An Al atom (in C3H9Al, which has no bond to the surface; bonded to 3 C) of the adsorbed product of the step O-SiMe3* + Al2Me6 → O-Al2Me5* + SiMe4 (earlier: SiMe3(NMe2) binds at O-H and loses NMe2 as HNMe2) on hydroxylated alpha-phase Al2O3 (0001) with 15.3 × 10¹⁴ bridging OH groups per cm² (coverage 0.73 per nm²) was studied in r²SCAN ΔSCF on r²SCAN+rVV10 geometries (remark: its lab check passed, but had no case like this; the product may have lower forms), where its ΔE_B(Al 2p3/2) relative to the substrate line equals -0.28 eV, its initial-state Al 2p3/2 chemical shift referenced to the substrate signal equals -0.38 eV and its relaxation contribution to the Al 2p3/2 chemical shift with respect to the substrate peak equals 0.10 eV.
A P interstitial defect in orthorhombic TiSi2 [#63] was studied in PBEsol + defect scattering theory (remark: not checked against measurements; a host atom left its site as it relaxed; another form has nearly the same energy), where its orientationally averaged specific residual resistivity (dilute limit) equals 66.5 μΩ cm per at.%.
The etch step (*Si)3SiF + HF(g) + HF(g) → (*Si)2SiF2 + *SiH + HF(g) (HF breaking the Si-Si back bond, with a second HF as the proton's relay) on Si(111) with a full layer of H, one on each top Si atom (1.15 nm² cell) was studied in transition-state theory on HSE06-D3(BJ)//r²SCAN+rVV10 (remark: r2SCAN+rVV10 missed its lab check on barriers), where its log10 of the unimolecular rate constant in s⁻¹ at 25 °C, adsorbed state to transition state equals -21.5, its log10 of the unimolecular rate constant in s⁻¹ at 250 °C, adsorbed state to transition state equals -6.9 and its log10 of the unimolecular rate constant in s⁻¹ at 600 °C, adsorbed state to transition state equals 0.8.
the gas-phase ion-pair formation e⁻ + SiCl2(NCO) → SiCl2⁺ + NCO⁻ + e⁻ was studied in ωB97M-V//ωB97X-D3(BJ) (remark: not checked against measurements), where its 0 K thermochemical limit for the reaction equals 9.12 eV.
Within ωB97M(2)//PBE0-D3(BJ), the gas-phase reaction Ta(NtBu)(NMe2)3 + HF → Ta(NtBu)F(NMe2)2 + HNMe2 (remark: not checked against measurements) is found to have a ΔrH(298 K) of -84.5 kJ/mol.
Within r²SCAN ΔSCF on r²SCAN+rVV10 geometries, a C atom (in CH3; bonded to 3 H, and to Si of the surface) of reacted AlMe3 (split into C2H6Al (on O) and CH3 (on Si)) on amorphous SiO2 surface with OH at an areal density of 4.1 nm⁻² (coverage 0.69 per nm²) (remark: not checked against measurements; one small patch, and a learned potential made the glass; the surface is metastable, as it has a lower form; other products may be lower) is found to have a C 1s binding energy shift relative to C bonded to 3 H and Al in gas-phase trimethylaluminum of 1.11 eV, an initial-state contribution to the C 1s core-level shift relative to C bonded to 3 H and Al in gas-phase AlMe3 of 1.59 eV and a final-state (screening) part of the C 1s shift (relative to C bonded to 3 H and Al in gaseous AlMe3) of -0.48 eV.
Within DD-RSH-CAM, N on Se's site in wurtzite CdSe [P63mc] (remark: a lower state may be missing; this method missed its lab check on levels) is found to have a zero-phonon line for electron capture in charge state 0 of 1.24 eV, a structural relaxation energy after a defect of charge 0 captures an electron of 1.90 eV, an avg. phonon energy (e⁻ capture at q = 0) of 10 meV, a lower-bound Huang-Rhys factor for capture of an electron by the defect with charge 0 of 193.9 and a classical ΔE_b for nonradiative electron capture at charge 0 of 0.06 eV.
Within CCSD(T)//PBE0-D3(BJ), the gas-phase reaction Rh(Me-amd)(CO)2 + NH3 → Rh(NH2)(CO)2 + HMe-amd (Me-amd: N,N'-dimethylacetamidinato) (remark: not checked against measurements; the saddle lies below the separated products; the reactants first form a complex; the barrier from the reactants' complex may be much higher) is found to have a one-step activation enthalpy at 298 K relative to the separated reactants of -9.0 kJ/mol.
Within GGA-PBEsol, an isolated Ru adatom on Cu(100) with 25% Cr in the top layer (remark: a lower site may have been missed; functionals disagree on its spin; the added element's arrangement is assumed) is found to have a ΔE_ex (exchange with a surface atom) of -0.221 eV.
An isolated 0.47 nm thick (100) slab of cubic Mo [#229] (3 atomic layers, 300 K, current along [011]) was studied in r²SCAN (remark: not checked against measurements; magnetic here, unlike the bulk, perhaps spuriously), where its ballistic conductance per unit width for a Fermi level shift of -0.2 eV equals 8.96 G₀/nm, its ballistic conductance per unit width for a Fermi level shift of -0.1 eV equals 8.26 G₀/nm, its ballistic conductance per unit width for a Fermi level shift of +0.1 eV equals 7.74 G₀/nm and its ballistic conductance per unit width for a Fermi level shift of +0.2 eV equals 7.71 G₀/nm.
Ge substituting for C in 4H-SiC (4H polytype, hexagonal (h) C site, neutral, 1e20 defects/cm³, averaged over directions) was studied in HSE06 (partly with r²SCAN force constants) + T-matrix and Boltzmann transport (remark: the same calculation in r2SCAN missed its lab check), where its lattice thermal conductivity at 300 K with defect scattering from the mass difference only equals 213 W/m·K and its LTC at 300 K with the defect modelled solely by changes in interatomic force constants equals 326 W/m·K.
P42/nmc-phase ZrO2 with 3.12% Ga and 3.12% Sc cation substitution, compensated by vacancies on 1.56% of the O sites (stress-free, one quasi-random Zr30GaScO63 cell) was studied in GGA-PBEsol (remark: not checked against measurements), where its shortest edge length of the pseudo-cubic unit cell equals 5.064 angstrom, its middle pseudocubic lattice parameter equals 5.064 angstrom and its longest pseudocubic axis equals 5.154 angstrom.
Within r²SCAN+rVV10//rev-vdW-DF2, the surface reaction CH3C(CH3)NH(a) → CH3C(CH3)N(a) + H(a) on the N termination of ε-TaN(10-11) (remark: the same calculation in rev-vdW-DF2 missed its lab check) is found to have an activation energy from the adsorbed reactant of 1.62 eV and an E_TS relative to the gas-phase reactant of -1.69 eV.
Within optB88-vdW//rev-vdW-DF2, conversion of the ring species cyclo[CH2CH2CH2CH2CH]* to cyclo[CH2CH2CH2CHCH]* with release of H* onto Ru(10-15) (remark: not checked against measurements) is found to have a reaction energy at infinite separation of the adsorbed species of -0.52 eV.
the reaction SiHCl* → SiH* + Cl* on Si-terminated TaSi2(10-12) was studied in harmonic transition-state theory on r²SCAN+rVV10//rev-vdW-DF2 (remark: the same calculation in rev-vdW-DF2 missed its lab check on barriers), where its log10 of the forward rate coefficient in s⁻¹ at 200 °C equals 4.8, its log10 of the forward rate coefficient in s⁻¹ at 300 °C equals 6.2, its log10 of the forward rate coefficient in s⁻¹ at 400 °C equals 7.3 and its log10 of the reverse rate constant in s⁻¹ at 300 °C, per site at unit coverages equals 2.5.
a freestanding (001)-oriented ZrO2 thin film 6 cation layers thick, cut from the ferroelectric orthorhombic Pca2_1 phase (polar axis c, with 1 HCl taken up on each face per 27 Å² cell, faces named by its polarization as cut) was studied in HSE06 on r²SCAN+rVV10 geometries (remark: not checked against measurements; the film left that phase as it relaxed, and what it became depends on the search), where its surface excess energy per unit area relative to the parent crystal and gaseous HCl at 0 K, averaged over both sides equals 0.537 J/m^2 and its E_form from bulk monoclinic P21/c and free molecular HCl at 0 K equals 211.8 meV per cation.
O vacancy in amorphous In–Ga–Zn–O with a cation ratio In:Ga:Zn of 5:1:6 (162-atom sample no. 1, Fermi level at the conduction band minimum, against ½O2) was studied in DD-PBE0 (remark: a learned potential made the glass; not checked against measurements), where its site-minimum formation energy, charge +2 equals 1.97 eV and its site-minimum formation energy, charge 0 equals 2.50 eV.
The reaction O-H* + InCp → O-In* + CpH (first ligand exchange) on β-phase Ga2O3(010) surface after hydroxylation, with areal densities of 5.8 nm⁻² for terminal OH and 5.8 nm⁻² for bridging OH (1.37 nm² cell) was studied in RPBE//r²SCAN+rVV10 (remark: not checked against measurements), where its energy of adsorption before reaction, with negative values for bound states equals 0.21 eV, its energy of the separated products relative to the separated reactants equals -0.38 eV, its E_rxn at the most stable site found (separated products vs. separated reactants) equals -0.38 eV, its reaction energy from separated reactants to adsorbed products, before desorption equals -0.20 eV and its ΔE_des of the gaseous product equals -0.18 eV.
F interstitial in amorphous Ga-Zn-O (Ga:Zn = 2:1) (at a site where it rests at charge -1 as a fluoride ion, with F bonded to Ga at 1.83 Å, Zn at 2.28 Å, Fermi level at the conduction band minimum, against ½F2) was studied in DD-PBE0 (remark: a learned potential made the glass; not checked against measurements; one site in one model), where its E_f (q = -1) equals -4.41 eV.
The reaction B-O + H2O → B-OH + H-O of one molecule with one B-O bond in B-doped silica glass with B/Si = 4/15 (simulated as Si30B8O72) (at one 1.37 Å bond picked for a low transition state, with the attacked B bonded to 3 O, and the leaving O to 1 B and 1 Si at an angle of 124° to the bond, at the transition state) was studied in r²SCAN+rVV10 (remark: the glass is a bond-switching model), where its imaginary frequency ν‡ with the rest of the glass network frozen equals 1061 cm^-1, its distance of the departing oxygen atom from the attacked boron atom equals 1.66 angstrom, its B–O_mol distance at the attacked B equals 1.55 angstrom, its r(O_mol···H_transferred) equals 1.24 angstrom and its separation between the departing oxygen and the hydrogen being transferred equals 1.20 angstrom.
Within PBEsol on r²SCAN geometries, vacancy-mediated Ta diffusion in hexagonal Zr [#194] (on Zr's site, paired with a vacancy of Zr) (remark: the same calculation in r2SCAN missed its lab check on differences between solutes) is found to have an activation energy for diffusion including vacancy formation, thermal equilibrium vacancies of 2.95 eV and an activation energy of diffusion at a fixed vacancy concentration of 0.77 eV.
gaseous RuF2(OH)⁺ (triplet, cation of: difluoro(hydroxo)ruthenium) was studied in ωB97X-D3(BJ), where its vibrational zero-point energy equals 0.508 eV, its lowest harmonic vibrational frequency equals 147 cm^-1 and its highest normal-mode frequency (harmonic) equals 3656 cm^-1.
Within r²SCAN+rVV10, an antipolar Pbca HfO2 (201) slab in vacuum (7 cation layers) (indexed on a 10.0 × 5.2 × 5.0 Å cell, bare) (remark: not checked against measurements) is found to have a surface stress along the 5.21 Å cell edge (tensile positive) of -1.24 N/m, a tension-positive surface stress at right angles to the cell's 5.21 Å side of 7.97 N/m and a magnitude of the shear component of the surface stress along the 5.21 Å axis of 0.54 N/m.
Within ωB97M-V/SMD//B3LYP-D4, the reaction CH3C(O)OOH + SiH3(GeH3) → CH3COOH + SiH3(OGeH3) in aqueous solution (undissociated molecules at 1 mol/L in pure water, no explicit solvent) (remark: checked against only a few measurements) is found to have a reaction free energy at 25 °C of -430.6 kJ/mol and an E_el(products) − E_el(reactants) of -435.8 kJ/mol.